r2SCAN+rVV10 with HSE06 band edges predicts that Ruᵢ in cubic ordered AlSb₀.₇₅As₀.₂₅ in P4̄3m (ordered alloy, at the chemical-potential limit that minimizes the defect formation energy, μ_Ru = -1.3 eV referenced to the element) (remark: a lower state may be missing; the defect may not keep this charge in a larger cell; not checked against measurements) has a formation energy (charge -2, Fermi level at VBM) of 6.65 eV.
DFT (r2SCAN) predicts that antipolar orthorhombic (Pbca) ZrO2 with Ho on 18.8% of the cation sites and compensating vacancies on 4.69% of the O sites (stress-free, one quasi-random Zr26Ho6O61 cell) (remark: not checked against measurements; the polar phase is strongly distorted; a more distorted form of the stress-free polar phase is lower; the antipolar phase is strongly distorted; a more distorted form of the stress-free antipolar phase is lower) has an E − E_Pca2_1 of -8.8 meV per formula unit.
HISS predicts that substitutional Fe on an Ga site with added H near the amorphous HfO₂/amorphous InGaZnO₄ interface (a-InGaZnO₄ side of interface 1, d = 2.9 Å) (remark: one site in one model; the glass itself may hold the carrier; not checked against measurements) has a +2/+1 trap level above the valence band edge of amorphous InGaZnO₄ of 0.84 eV and a +1/0 trap level above the valence band edge of amorphous InGaZnO₄ of 3.18 eV.
HSE06 (partly with r2SCAN force constants) + T-matrix and Boltzmann transport predicts that B_{Se} in sphalerite ZnSe (defect charge -1, spin moment 2 μB, concentration 1·10²⁰ cm⁻³, RTA solution at T = 300 K, neglecting scattering by free electrons and holes) (remark: the same calculation in r2SCAN missed its lab check on dopants that give free carriers; the defect's scattering is probably a little low; leaves out scattering by the defect's spin or reorientation; from a small supercell, whose images affect the defect strongly) has a ν at 50% cumulative κL of 1.2 THz and a phonon mean free path at 50% cumulative thermal conductivity of 130 nm.
RPBE on r2SCAN geometries gives a PKA on the Ga sublattice of cubic GaP in F4̄3m (E_PKA = 17.2 eV, one run, T = 0 K, 144 atoms, CN = 4 (P), initial velocity along [-1 -0.72 0.65], 11° off the PKA→bonded neighbor vector, impact parameter b = 0.5 Å to P 2.3 Å ahead) (remark: not checked against measurements) a stored defect energy after relaxation of 2.78 eV.
HISS predicts that Si on Hf's site near the interface of HfO2 on Si(001) (HfO₂/Si(001) interface 1 (upper Si face), 3.6 Å into the a-HfO₂, site coordinated by 8 O) (remark: one site in one model; shallow levels aren't counted; includes a wider rearrangement of the stack) has a defect charge stable across the Si bandgap of 0.00 e.
r2SCAN on HSE06 geometries gives the Oᵢ–Si_{La} center in hexagonal La₂O₃ in P3̄m1 (charge 0, spin 1/2, about C1 symmetry, nucleus: O with 1 O at 2.20 Å and 5 La at 2.49 to 2.84 Å, with the most spin) (remark: this charge is never the stable one; in a test radical the isotropic part was over 25% off the all-electron value) a ¹⁷O isotropic hyperfine coupling constant of -107 MHz and an anisotropic ¹⁷O hyperfine coupling constant b (A∥ = a + 2b) of -80.1 MHz.
r2SCAN+rVV10 predicts that a short-circuited W(110)/Hf₀.₅Zr₀.₅O₂(001)/W(110) capacitor with a polar Pca2_1 film (8 cation planes thick, ordered alloy, bcc W strained to fit the film, single domain, polarization counted from cubic fluorite, with Ga in place of all the outermost cations and 1/2 O removed for each outermost cation at its top interface, polarized away from the top interface) (remark: not checked against measurements; an interface reacted) has a Δ(E_CBM − EF) at the top interface relative to the stoichiometric termination of 1.35 eV.
ωB97X-D3(BJ) gives the transition state of the gas-phase silylation Rh(Me-amd)(CO)2 + SiH4 → Rh(SiH3)(CO)2 + HMe-amd (singlet path; HMe-amd: N,N'-dimethylacetamidine, Me-amd: N,N'-dimethylacetamidinate) a length of the breaking Rh–N bond of 2.05 Å, a Mayer bond order (MBO) of the Rh–N bond being broken of 0.52, a length of the breaking H–Si bond of 1.92 Å, a Mayer bond order (MBO) of the H–Si bond being broken of 0.27, a Rh-Si distance (forming bond) of 2.35 Å and a Mayer bond order between the bond-forming Rh and Si atoms of 0.85.
harmonic transition-state theory on optB88-vdW//rev-vdW-DF2 predicts that the reaction Al(dmap)* → Al* + dmap* on Al/Cu-terminated θ-CuAl2(101) (dmap: 1-dimethylamino-2-propoxide) (remark: the same calculation in rev-vdW-DF2 missed its lab check on barriers; the saddle has no imaginary mode on a rigid slab) has a log10(kf/s⁻¹) at 200 °C of 2.5, a log10(kf/s⁻¹) at 300 °C of 4.4, a log10(kf/s⁻¹) at 400 °C of 5.7 and a base-10 logarithm of the per-site reverse rate constant in s⁻¹ at 300 °C and unit coverages of 7.2.
HSE06 (relaxed in HSE06) + transition-state theory with r2SCAN prefactors predicts that amorphous indium gallium zinc oxide (In:Ga:Zn = 3:1:2 in atomic ratio) with interstitial hydrogen (realization no. 7 of the 168-atom cell) (remark: a learned potential made the glass; the activation energy is too high, to judge by measurements) has a log₁₀ Dq (cm² s⁻¹), q = +1, at 100 °C of -18.2, a log₁₀ Dq (cm² s⁻¹), q = +1, at 200 °C of -14.5, a log₁₀ Dq (cm² s⁻¹), q = +1, at 300 °C of -12.1 and a log₁₀ Dq (cm² s⁻¹), q = +1, at 400 °C of -10.4.
PBE0-D3(BJ)/SMD//B3LYP-D4 predicts that the aqueous oxidation of the Si-H bond of Si(OH)-H on an edge of a ten-atom cage cut from silicon and capped with H, as on a (100) face (a cluster model of silicon) by peracetic acid with HF (3 further explicit waters, etchant at 1 mol/L, its parts already together, multistep oxidation) (remark: this method missed its lab check) has a Gibbs free energy of the reactant complex relative to the separated reactants at 25 °C of 14.1 kJ mol⁻¹, a free energy of TS1 with respect to the isolated reactants at 25 °C (Si–O formation with 2 H transfers) of 54.6 kJ mol⁻¹, a ΔG(INT) vs. separated reactants (adduct, 25 °C) of 40.9 kJ mol⁻¹, a Gibbs energy of TS II relative to the separated reactants, H–O bond formation, Si–H bond cleavage, O–O bond cleavage and 4 H transfers, 25 °C of 82.8 kJ mol⁻¹ and a ΔG(separated reactants → product complex) at 25 °C of -430.0 kJ mol⁻¹.